Calculated properties

At the HSE06 on r2SCAN geometries level, an O vacancy (charge +1; the missing O was bonded to 2 In, 1 Ga and 1 Zn; nearest metals Zn at 1.8 Å, In at 2.0 Å, Ga at 2.1 Å, In at 3.1 Å and Ga at 3.6 Å) in non-crystalline InGaZnO4 formed by cooling at 3 kelvin per picosecond (remark: not checked against measurements; a learned potential made the glass; it may ionize in a larger cell; this form is never the stable one in HSE06) shows a standard deviation of the full EPR spectrum due to In, Ga and H hyperfine splittings of 276.6 mT, a second-moment width √M2 of the full In, Ga and H ESR hyperfine envelope omitting the nucleus with the largest share of M2 of 13.2 mT and a spin participation ratio (as a fraction of a cell of about 170 atoms) of 0.047.